crystal	functional	remark	result
Cu2O (111) (Pn-3m) on K3As (0001) (P63/mmc)	r2SCAN+rVV10	-	work of separation 1.23 J/m²; shortest distance across 2.44 Å; interface dipole 3.27 eV
Ta (100)–ML BiOCl interface	r2SCAN+rVV10 with HSE06 band edges	this method failed a lab check: a barrier's change between two contacts, against spectra	hole barrier 4.17 eV
CrGeTe3 (0001) (R-3) on Sb2Te3 (0001) (R-3m)	r2SCAN+rVV10	-	work of separation 0.261 J/m²; shortest distance across 3.86 Å; interface dipole -0.0482 eV
Pd (100) (Fm-3m) on CdZnTe2 (001) (P-4m2) [zincblende (100)]	r2SCAN+rVV10	this method failed a lab check: work of separation	work of separation 1.99 J/m²
C2/m Pt3Si(110) on Pnma SnSe(100)	r2SCAN+rVV10 with HSE06 band edges	this method failed a lab check: a barrier's change between two metals on one substrate	electron barrier 0.516 eV; hole barrier 0.467 eV
2D heterostructure WSTe/InSe	HSE06 with r2SCAN's spin-orbit shift	-	calculated lower sheet's gap 2.39 eV; calculated upper sheet's gap 1.65 eV
CoAl (110) (Pm-3m)/CaGa2As2 (11-20) (R-3m)	r2SCAN+rVV10 with HSE06 band edges	this method failed a lab check: a barrier's change between two metals on one substrate	electron barrier 0.656 eV; hole barrier -0.253 eV
ZrSiS (001) (P4/nmm) on Ge2As2Te5 (0001) (P-3m1)	r2SCAN+rVV10	-	shortest distance across 3.61 Å; interface dipole 0.188 eV
Pt (111) (Fm-3m)/La2SiO5 (10-1) (P21/c)	r2SCAN+rVV10 with HSE06 band edges	this method failed a lab check: a barrier's change between two metals on one substrate	electron barrier 3.40 eV; hole barrier 2.84 eV
Bi2GeO5 (100) (Cmc21) on Si (100) (Fd-3m)	r2SCAN+rVV10	-	work of separation 2.82 J/m²; shortest distance across 1.63 Å; interface dipole 1.17 eV
W (110) (Pm-3n) on ScAlN2 (110) (Pmc21) [wurtzite (10-10)], fit 2	r2SCAN+rVV10	-	shortest distance across 1.98 Å; interface dipole 2.29 eV
2D heterostructure MoxW1−xSe2 (x = 0.25)/MoSeS	r2SCAN+rVV10 with HSE06 band edges	this method failed a lab check: barrier for holes	hole barrier from the lower sheet into the upper -0.928 eV